Ga3AlP4 (P-43m), O on P's site, an ordered alloy by HSE06 hybrid DFT (remark: this method missed its lab check) → maximum stable charge state, q$_{max}$ 1 e, lowest stable charge state -1 e
amorphous oxide with a metal composition of In:Ga:Zn = 10:1:1, O atom (bonded to 3 In and 1 Zn; 3.67 Å from the defect) at an O vacancy (charge +2; the missing O was bonded to 3 In; nearest metals In at 1.8 Å, In at 2.4 Å, In at 2.5 Å, In at 3.2 Å and In at 3.3 Å) by LAK on r²SCAN geometries (remark: such values missed their lab check; a learned potential made the glass) → oxygen-17 quadrupolar coupling C_Q 3.36 MHz
amorphous In-Ga-Zn oxide (In:Ga:Zn = 1:4:1), O atom (bonded to 3 Ga at 1.85 to 2.16 Å), defect-free, quenched sample 5 by LAK on r²SCAN geometries (remark: such values missed their lab check; a learned potential made the glass) → oxygen-17 quadrupolar coupling C_Q -5.69 MHz
clean (0001)-oriented α-Al$_2$O$_3$ surface, N atom (bonded to 2 C and Al, and to Al of the surface; one of 3 alike) of intact adsorbed Al(NMe2)3, surface concentration Γ = 0.73 nm⁻² by HSE06 ΔSCF on r²SCAN+rVV10 geometries (remark: its lab check passed, but had no case like this; partly dissociated, with a bond stretched by over 18%) → binding energy E$_b$ of the nitrogen 1s level with respect to the vacuum level of the surface without adsorbates (calibrated to one measured line) 403.88 eV
SiH$_2$Cl$_2$* → SiH$_2$Cl* + Cl* on Si-terminated C54-TiSi$_2$(111) with preadsorbed C$_6$H$_6$ at 1.7 nm⁻², slab cell with a surface area of 1.82 nm² by RPBE//rev-vdW-DF2 (remark: the saddle has no imaginary mode on a rigid slab; the clean surface's value is doubtful; the clean surface's cell may differ in width) → ΔΔE_TS (covered − clean, each vs. gas phase) 0.02 eV
step CH$_3$CH$_2$OH* → CH$_2$CH$_2$OH* + H* on DMPD-precovered Ru(0001) (1.3 DMPD/nm²), 1.59 nm² cell, dmpd: 2,4-dimethylpentadienyl by harmonic transition-state theory on r²SCAN+rVV10//rev-vdW-DF2 (remark: the same calculation in rev-vdW-DF2 missed its lab check on clean surfaces' barriers; any barrier to entering the layer is left out) → base-10 logarithm of the reaction probability per incident gas molecule at 300 °C, if not blocked by the layer -1.5
loss of one H atom from adsorbed Rh(CH$_2$CHCH$_2$)$_3$ to the Rh(111) surface, leaving Rh(CH$_2$CHCH$_2$)$_2$(CH$_2$CHCH)* and H*, at a CO precoverage of 7.6 per nm², slab cell with a surface area of 1.57 nm² by RPBE//rev-vdW-DF2 (remark: the clean surface's value is doubtful) → ΔΔE_TS (covered − clean, each vs. gas phase) -0.13 eV
α-germanium, $\mathrm{W_{Ge}}$ center, at the measured lattice, charge -1, spin 1/2, about D2d symmetry by DD-PBE0 on HSE06 geometries → net unpaired spin on all germanium atoms combined 0.20 electrons, net unpaired spin on all tungsten atoms combined 0.80 electrons